* LiCoMnO4 (Imma), element: Li: r2SCAN+U average Li binding energy at interstitial sites 2.57 eV/atom, mean lithium intercalation potential 2.57 V, volume expansion upon Li insertion 8.8 %, inserted Li per f.u. 1, energy above the convex hull of competing phases when fully loaded with lithium 42 meV atom⁻¹